Computed values

| formula | symmetry | theory | result |
|---|---|---|---|
| La2Co3Ni | R-3m | r2SCAN | field gradient Vzz (La) -5.63 ×10²¹ V/m²; field gradient's asymmetry (La) 0.00; quadrupole coupling size (La) 28.0 MHz; highest NQR line (La) 6.01 MHz; field gradient Vzz (Co) -1.95 ×10²¹ V/m²; field gradient's asymmetry (Co) 0.82 |
| PdSe2S4Br2 | P-1 | HSE06 | calculated band gap 2.1 eV |
| FeAuSb4 | P2/m | r2SCAN | elastic constant (C46) 6.8 GPa |
| Tl3TaSe3S | R3m | r2SCAN shifted to the HSE06 gap + SOC | refractive index at long wavelengths 2.78; electronic permittivity 7.70; refractive index at 589 nm 3.14; birefringence at long wavelengths 0.021; birefringence at 589 nm 0.037; onset of direct absorption at 1 per μm 2.48 eV |